DFT results

rev-vdW-DF2 run on *Rh(CH2CHCH2)2 → *Rh(CH2CHCH2)(CH2CHCH) + *H over Rh(100) (remark: this method missed its lab check) finished: E_TS − E_IS, with the adsorbed reactant as initial state = 0.41 eV
rev-vdW-DF2 run on loss of one H atom from adsorbed Ir(CH2CHCH2)3 to the Ir(111) surface, leaving Ir(CH2CHCH2)2(CH2CCH2)* and H*, at an oxygen precoverage of 5.0 atoms per nm², in-plane cell area 1.61 nm² (remark: this method missed its lab check on clean surfaces' barriers) finished: E_TS − E_IS, with the adsorbed reactant as initial state = 0.46 eV, transition-state energy relative to that on the clean surface, both referenced to the gas phase = 0.06 eV
rev-vdW-DF2 run on the reaction CHNH2* → NH2* + CH* on Al/Cu-terminated η2-CuAl(001) (axes b < c < a) (remark: this method missed its lab check) finished: E_TS − E_IS, with the adsorbed reactant as initial state = 1.02 eV
optB88-vdW//rev-vdW-DF2 run on CH3CHCH3* → CH3CCH3* + H* on Al/Cu-terminated θ-CuAl2(101) (remark: the same calculation in rev-vdW-DF2 missed its lab check) finished: E_TS − E_IS, with the adsorbed reactant as initial state = 1.33 eV
rev-vdW-DF2 run on reaction Mo(PhEt)2* → Mo(PhEt)* + PhEt* on Mo(110) precovered with 4.6 O per nm², 1.75 nm² cell, PhEt: ethylbenzene (remark: this method missed its lab check on clean surfaces' barriers; the path may rise further; only an estimate, as no saddle converged) finished: E_TS − E_IS, with the adsorbed reactant as initial state = 0.93 eV
rev-vdW-DF2 run on loss of one H atom from adsorbed CH3CCH to the Hf/N-terminated HfN(100) surface, leaving CH3CC* and H* (remark: this method missed its lab check) finished: E_TS − E_IS, with the adsorbed reactant as initial state = 0.90 eV, energy of the activated complex relative to the reactant in the gas phase = -0.75 eV
optB88-vdW//rev-vdW-DF2 run on splitting of surface-bound SiHCl3 into adsorbed SiCl3 and one hydrogen adatom on the silicon-terminated (112) face of tetragonal MoSi2 precovered with 6.5 bromine atoms per square nanometer, in-plane cell area 1.24 nm² (remark: the same calculation in rev-vdW-DF2 missed its lab check on clean surfaces' barriers; the surface itself rearranges; the layer rearranges into a lower form than its reference; the layer has a lower arrangement that the search missed; counts from the reactant's rearranged layer; the top may be too high, as its layer is in a higher form than the reactant's) finished: E_TS − E_IS, with the adsorbed reactant as initial state = 1.65 eV
r2SCAN+rVV10//rev-vdW-DF2 run on the reaction cyclo[C(CH2CH3)(SiCl)CHCHCHCH]* → (EtCp)* + SiCl* on Co/Si-terminated CoSi2(110) (remark: the same calculation in rev-vdW-DF2 missed its lab check) finished: E_TS − E_IS, with the adsorbed reactant as initial state = 0.68 eV